{"compound": "tetragonal BeZnSn₂As₄", "space_group": "I4̄, No. 82", "method": "DFT-r2SCAN", "mean on site force constant (Be) [N/m]": 109, "mean on site force constant (Zn) [N/m]": 106, "mean on site force constant (Sn) [N/m]": 170, "mean on site force constant (As) [N/m]": 158}
{"compound": "MgSiO₃ post-perovskite", "method": "DFT-r2SCAN", "Frohlich coupling (hole)": 4.8, "Frohlich coupling (electron)": 1.8}
{"compound": "cubic Li₁₀B₁₄O₂₅Cl₂", "space_group": "F23, No. 196", "method": "DFT-r2SCAN", "remark": "signs depend on the cell's orientation", "ions' part of the Pockels coefficient (r41) [pm/V]": -0.44}
{"compound": "Zr2FePtSb2", "space_group": "I-42d", "system": "electrons", "method": "r²SCAN + spin-orbit coupling", "remark": "The undoped crystal's own electrons and holes change the coefficient by 10 μV/K or more up to 10¹⁸ per cm³ at 900 K, and the second set's often at heavier doping and lower temperature too. Those values hang on the gap, and on giving electrons and holes the same relaxation time. HSE06 gives these bands a gap of 1.54 eV", "highest power factor over relaxation time (300 K) [×10¹⁰ W/(m K² s)]": 16, "highest power factor over relaxation time (600 K) [×10¹⁰ W/(m K² s)]": 46, "highest power factor over relaxation time (900 K) [×10¹⁰ W/(m K² s)]": 69}
{"compound": "monoclinic Cs₂Ga₂As₂O", "space_group": "C2/m, No. 12", "method": "r²SCAN+rVV10", "mean phonon frequency (Cs) [cm-1]": 67, "mean phonon frequency (Ga) [cm-1]": 182, "mean phonon frequency (As) [cm-1]": 156, "mean phonon frequency (O) [cm-1]": 321}
{"compound": "monoclinic AgGa(SeO₄)₂", "space_group": "C2/m, No. 12", "system": "absolute temperature 300 K", "method": "DFT-r2SCAN", "lattice thermal conductivity within one 100 nm grain (a) [W/(m K)]": 0.90, "lattice thermal conductivity within one 100 nm grain (b) [W/(m K)]": 2.0, "lattice thermal conductivity within one 100 nm grain (c) [W/(m K)]": 0.68}
{"compound": "tetragonal CaYAlO₄", "space_group": "I4mm, No. 107", "method": "DFT-r2SCAN", "remark": "signs depend on the cell's orientation", "ions' part of the Pockels coefficient (r33) [pm/V]": -2.11, "ions' part of the Pockels coefficient (r13) [pm/V]": 0.30, "ions' part of the Pockels coefficient (r51) [pm/V]": -0.78}
{"compound": "rhombohedral SrAl₂As₂O₇", "space_group": "R32, No. 155", "system": "absolute temperature 600 K", "method": "DFT-r2SCAN", "lattice thermal conductivity [W/(m K)]": 2.3, "isotopically pure lattice thermal conductivity [W/(m K)]": 2.3, "lattice thermal conductivity in 100 nm grains [W/(m K)]": 2.0, "lattice thermal diffusivity [mm²/s]": 0.93, "isochoric heat capacity [MJ/(m³ K)]": 2.44, "heat capacity weighted anharmonic linewidth percent of frequency": 4.0}